First-principles data

Calculations on Cr on Zr's site in PbZrO3 (Pbam) (with the pure elements as reservoirs) with rev-vdW-DF2 with HSE06 band edges (remark: not checked against measurements) yield a formation energy with the Fermi level at midgap of 4.84 eV and an equilibrium charge state for a mid-gap Fermi level of -1 e.
With PBEsol on r²SCAN geometries, we obtain for interstitial Mo (Mo$_{i}$) diffusion in ruthenium silicide (RuSi) (Pm$\bar{3}$m) (remark: not checked against measurements; a lower path may be missing) a 3D migration barrier of 1.27 eV, a solution energy at the highest saddle point, relative to bulk Mo of 9.06 eV and a migration barrier for purely interstitial diffusion, without occupying a host lattice site of 0.44 eV.
With r2SCAN meta-GGA, we obtain for Mg-doped cubic BN (F-43m) with 3.12% of the B sites substituted (2.7×10²¹ cm⁻³) (periodic charge-neutral doping, pristine r2SCAN lattice constants) (remark: not checked against measurements) a mean lattice strain Δa/a on cell relaxation of 0.890 %, a solute lattice expansion coefficient (linear strain per solute number density) of 3.35 Å³ and a calculated energy gap change attributable purely to doping-induced lattice strain of -0.035 eV.
Calculations on the reaction SiF2I2* → SiFI2* + F* on Co/Si-terminated CoSi2(110) with RPBE//rev-vdW-DF2 (remark: not checked against measurements) yield a reaction energy relative to isolated adsorbed species, without coadsorbate interactions of -0.58 eV.
Calculations on an added Mo atom in a-CaMgSi$_{2}$O$_{6}$ (q = +3, midgap Fermi level, mean over the most stable site in each supercell) with HSE06 on r²SCAN geometries (remark: not checked against measurements; a learned potential made the glass) yield a solution energy relative to a free Mo atom of -4.90 eV.
With harmonic transition-state theory on rev-vdW-DF2, we obtain for the reaction Al(CH3CH(CH2)CH3)(Cp)* → Al(CH3CH(CH2)CH3)* + (Cp)* on Al/Cu-terminated η2-CuAl(001) (axes b < c < a) (remark: this method missed its lab check on barriers) a decadic logarithm of the forward rate coefficient in s⁻¹ at 200 °C of 11.2, a decadic logarithm of the forward rate coefficient in s⁻¹ at 300 °C of 11.2, a decadic logarithm of the forward rate coefficient in s⁻¹ at 400 °C of 11.2 and a log10 k$_{b}$ (s⁻¹ per site, unit coverages) at 300 °C of 7.4.
With r²SCAN+rVV10, we obtain for the band of the O-H stretch of OH bonded to two Hf (one mode per cell) at the reacting site before the step O-H* + HfCl4 → O-HfCl3* + HCl on amorphous HfO$_{2}$ slab bearing 6.7 OH per square nanometer of surface (1.2 nm² surface cell) (remark: not checked against measurements; one small patch, and a learned potential made the glass) an IR intensity per cell from the dynamic dipole normal to the surface of 45 km/mol.
Calculations on the etch step (*Si)(*SiH)2Si• + NF3(g) → (*Si)(*SiH)2SiF + NF2(g) (the dangling bond taking F from NF3) on Si(110) with a single hydrogen atom chemisorbed on each first-layer silicon atom (cell area 1.25 nm²) with rev-vdW-DF2//r²SCAN+rVV10 (remark: r2SCAN+rVV10 missed its lab check on barriers; semilocal DFT tends to lower or remove radicals' barriers) yield a barrier height ΔE‡ above the adsorbed pre-reaction complex of 0.01 eV, a ΔE$_{TS}$ vs. isolated reactants of -0.11 eV, a reverse activation barrier with respect to the adsorbed final state of 3.03 eV and an overall E$_{a}$ (max. rise from any state to a later one, incl. desorption) of 0.12 eV.
Calculations on a Ti$_{Hf}$-V$_{O}$ pair in HfSiO$_{4}$ (I4$_{1}$/amd) (energetically preferred configuration in each charge state) with HSE06 hybrid DFT (remark: not checked against measurements) yield a relaxation volume of the defect with charge +1, electron chemical potential at the VBM of 0.0 Å³ and an Ω$_{rel}$ for q = +1 with E$_{F}$ at the conduction-band minimum of 3.9 Å³.
With r²SCAN ΔSCF on r²SCAN+rVV10 geometries, we obtain for an N atom (in a molecule with no bond to the surface; bonded to 3 C; accepting an H bond from O; one of 2 alike) of intact adsorbed tetramethylethylenediamine on (101) surface of α-cristobalite SiO$_{2}$ with a single-silanol density of 4.9 nm⁻² (adsorbed at an areal density of 0.61/nm²) (remark: its lab check passed, but had no case like this) a N 1s binding energy (referenced to the vacuum level of the adsorbate-free surface, calibrated to one measured line) of 405.81 eV.
Calculations on the reaction Mg(CF3COO)* + F* + CF3COOH(g) → Mg(CF3COO)2* + HF(g) at a top Mg atom (originally bonded to 5 F) on MgF2(110) (1.58 nm² cell) with HSE06-D3(BJ)//r²SCAN+rVV10 (remark: not checked against measurements; a state may be metastable) yield an energy of reaction for ligand uptake of 0.20 eV.
Calculations on the reaction [MoOF(OH)$_{2}$(H$_{2}$O)$_{2}$](aq) ⇌ [MoOF(OH)$_{3}$(H$_{2}$O)]⁻(aq) + H⁺(aq) with ωB97M-V/C-PCM//B3LYP-D4 with no outer waters and a literature proton hydration energy (remark: the same calculation in ωB97M-V/SMD missed its lab check) yield a pKa (25 °C) of 2.0.
Calculations on a Ga atom (neighbours O at 1.84, 1.87 and 1.88 Å; H at 1.61 Å; nearest metal Zn at 3.18 Å; 1.61 Å from the defect) at an O vacancy holding two H (charge 0; as two H on metals; the missing O was bonded to 2 In, 1 Ga and 1 Zn; nearest metals In at 2.0 Å, Ga at 2.3 Å, Zn at 2.6 Å, In at 2.6 Å and Zn at 3.5 Å) in amorphous InGaZnO4 of low density (4.75 g/cm³) with LAK on r²SCAN geometries (remark: such values missed their lab check; a learned potential made the glass; includes a lasting rearrangement of the glass) yield a ⁷¹Ga NMR quadrupolar coupling parameter C_Q of 11.0 MHz and an EFG asymmetry parameter η of 0.66.
With r2SCAN meta-GGA, we obtain for an O atom (bonded to 4 In; 3.51 Å from the defect) at an O vacancy (charge 0; the missing O was bonded to 2 In and 1 Ga; nearest metals In at 1.6 Å, Ga at 1.7 Å, In at 2.6 Å, In at 3.3 Å and In at 3.6 Å) in amorphous In-Ga mixed oxide with a molar In-to-Ga ratio of 2:1 (remark: such values missed their lab check; a learned potential made the glass) a C_Q (e²qQ/h) of ¹⁷O of -1.86 MHz and an EFG asymmetry parameter η of 0.65.
With r2SCAN meta-GGA, we obtain for a Ga atom (bonded to 5 O; 3.07 Å from the defect) at interstitial H (charge +1; as a hydroxyl; nearest metals Ga at 2.5 Å, Ga at 2.5 Å, Ga at 2.7 Å, Ga at 2.9 Å and Ga at 3.1 Å) in Ga$_{2}$O$_{3}$ in the amorphous state (remark: such values missed their lab check; a learned potential made the glass) a ⁷¹Ga NMR quadrupolar coupling parameter C_Q of 20.7 MHz and an EFG asymmetry parameter η of 0.83.
Calculations on CCHCC(ads) → CHC(ads) + C2(ads) on Ir(100) with r²SCAN+rVV10//rev-vdW-DF2 (remark: not checked against measurements) yield a reaction energy relative to isolated adsorbed species, without coadsorbate interactions of 0.13 eV.
With optB88-vdW//rev-vdW-DF2, we obtain for CH$_{3}$O on EtCp-precovered Mo(110) (2.3 EtCp/nm²) (supercell area of 1.75 nm²) (remark: the same calculation in rev-vdW-DF2 missed its lab check on clean surfaces; the clean surface's cell may differ in width) an adsorption energy difference from the bare surface (positive if weaker) of 0.42 eV.
Calculations on an added Ir atom in a-GeS$_{2}$ (q = +1, ensemble mean over amorphous models, lowest-energy site in each) with r2SCAN meta-GGA (remark: this method missed its lab check; a learned potential made the glass; the guest binds to a flaw of the glass in some cells) yield a nearest-neighbor distance of Ir of 2.34 angstrom.
With RPBE on r²SCAN geometries, we obtain for W migration by the vacancy mechanism in HfB2 (P6/mmm) (on Hf's site, paired with a vacancy of Hf) (remark: not checked against measurements; a lower path may be missing; activation energies built on it missed their lab check) an activation energy for migration within the (001) plane of 6.77 eV and a highest transition-state energy among the impurity hops, referenced to the ground-state impurity–vacancy complex of 6.77 eV.
Calculations on S impurity at the coincidence-matched Mo(110)/bilayer-graphene heterointerface (solute density one per 1.12 nm², 16:22 coincidence cell, 6.2° rotation, graphene strained by -0.1% and -2.6%) with r²SCAN+rVV10 (remark: not checked against measurements; an idealized interface, with no sites tried inside the graphene) yield a free-surface segregation energy of a substitutional solute in molybdenum, segregated to the Mo fracture surface (negative if bound) of -4.65 eV.
Calculations on Ge-doped BaZrO$_{3}$ perovskite (1 Ge replacing Zr per 8 f.u.) (unstressed C2/m structure, pseudo-cubic axes ordered a ≤ b ≤ c) with DFT (PBEsol) (remark: the same calculation in PBEsol on the r2SCAN+rVV10 structure missed its lab check; its symmetry isn't settled) yield a high-frequency dielectric constant along a of 4.93, a clamped-ion permittivity along the b axis of 4.95 and a c-axis electronic dielectric constant of 4.95.
Calculations on layered hexagonal (held flat) Al0.75Sc0.25N with Zr on 6.25% of the cation sites and compensating vacancies on 2.08% of the cation sites (clamped to the wurtzite phase's (0001) plane at -3% biaxial strain, one quasi-random Al32Sc12Zr3N48 cell) with r²SCAN+rVV10 (remark: not checked against measurements) yield an energy difference from the wurtzite film, E − E$_{film}$(wurtzite) of 390.4 meV per formula unit.
Calculations on vanadium (V, which isn't a vacancy) on Ti's site in anatase TiO2 (I41/amd) (charge 0, spin 1/2, about Cs symmetry, nucleus: V with 6 O at 1.77 to 2.08 Å, part of the defect and with the most spin) with PBEsol on HSE06 geometries yield an atomic spin population (Voronoi partitioning) of 0.793 electrons.
With HSE06-D3(BJ)//r²SCAN+rVV10, we obtain for the etch step SF4(g) → F (on 1 Ga) + SF3 (on 1 Sb) (SF4 breaking its S-F bond) on adsorbate-free GaSb(110) (cell area 1.58 nm²) (remark: its k-points omit Γ, so the gap may be too wide) a calculated thin-slab bandgap (before the etch step, surface states included) of 1.67 eV, a highest occupied level of the slab relative to the vacuum level before reaction of -5.24 eV, an energy of the lowest unoccupied state of the initial slab, referenced to vacuum of -3.57 eV and a calculated energy gap E$_{g}$ of the thin slab with its surface states after reaction, before product desorption of 1.56 eV.